Computed values

a-InZnO (In:Zn = 1:2), O atom (bonded to 1 In and 3 Zn; to 2 In and 2 Zn without the defect; 1.51 Å from the defect) at an O vacancy (charge +2; the missing O was bonded to 1 In and 3 Zn; nearest metals Zn at 1.9 Å, Zn at 2.3 Å, In at 2.3 Å, Zn at 2.6 Å and Zn at 2.9 Å)
functional: HSE06 on r2SCAN geometries
remark: such values missed their lab check; a learned potential made the glass; the sign means little, as η is near 1
C_Q(¹⁷O): 3.22 MHz

a-InZnO (In:Zn = 1:3), O atom (bonded to 1 In and 3 Zn; 2.85 Å from the defect) at an O vacancy holding one H (charge +1; as H on metal; the missing O was bonded to 2 In and 2 Zn; nearest metals Zn at 1.9 Å, Zn at 2.2 Å, In at 2.4 Å, In at 2.4 Å and Zn at 3.1 Å)
functional: r2SCAN
remark: such values missed their lab check; a learned potential made the glass
C_Q(¹⁷O): -3.21 MHz
η_Q: 0.55

a-InGaO (In:Ga = 3:1), O atom (bonded to 3 In and 1 Ga at 2.04 to 2.40 Å), quenched, defect-free, sample ID 5
functional: r2SCAN with semicore states
remark: such values missed their lab check; a learned potential made the glass
C_Q(¹⁷O): -2.50 MHz

amorphous In-Ga-Zn-O (In:Ga:Zn = 10:1:1), O atom (bonded to 3 In and 1 Zn; 2.86 Å from the defect) at an O vacancy with one H 2.5 Å away (charge -1; as H on metal; the missing O was bonded to 2 In and 1 Ga; the metals nearest to the vacant site are In at 1.4 Å, Ga at 1.6 Å, In at 2.2 Å, In at 3.2 Å and In at 3.5 Å)
functional: r2SCAN
remark: such values missed their lab check; a learned potential made the glass; metals trap two of the electrons, and in HSE06 such forms are almost never as stable as charge +1
C_Q(¹⁷O): -1.74 MHz
η_Q: 0.31

amorphous phase of InGaZnO4 (3 K/ps quench), O atom (bonded to 1 In and 3 Zn; 2.48 Å from the defect) at an O vacancy holding one H (charge -1; as H on metal; the missing O was bonded to 2 In and 2 Zn; nearest metals In at 1.7 Å, Zn at 1.9 Å, In at 2.1 Å, Zn at 2.4 Å and Ga at 3.4 Å)
functional: HSE06 on r2SCAN geometries
remark: such values missed their lab check; a learned potential made the glass; it may ionize in a larger cell; metals trap two of the electrons, and in HSE06 such forms are almost never as stable as charge +1
C_Q(¹⁷O): -3.54 MHz

amorphous In-Ga-Zn oxide (In:Ga:Zn = 1:4:1), O atom (bonded to 1 In, 1 Ga and 1 Zn at 1.86 to 2.06 Å), defect-free, quenched sample 7
functional: LAK on r2SCAN geometries
remark: such values missed their lab check; a learned potential made the glass; the sign means little, as η is near 1
C_Q(¹⁷O): -3.65 MHz

amorphous In-Ga-Zn-O (In:Ga:Zn = 2:3:1), O atom (bonded to 4 In; 3.87 Å from the defect) at an O vacancy (charge 0; the missing O was bonded to 2 In, 1 Ga and 1 Zn; nearest metals Zn at 1.4 Å, In at 1.8 Å, In at 2.3 Å, Ga at 2.7 Å and Ga at 3.8 Å)
functional: r2SCAN
remark: such values missed their lab check; a learned potential made the glass; the sign means little, as η is near 1
C_Q(¹⁷O): 2.80 MHz
η_Q: 0.96

a-GaZnO (Ga:Zn = 5:1), O atom (bonded to 3 Ga; 2.87 Å from the defect) at an O vacancy (charge +2; the missing O was bonded to 2 Ga and 1 Zn; nearest metals Zn at 2.1 Å, Ga at 2.4 Å, Ga at 2.6 Å, Ga at 2.9 Å and Ga at 3.2 Å)
functional: LAK on r2SCAN geometries
remark: such values missed their lab check; a learned potential made the glass
C_Q(¹⁷O): 6.04 MHz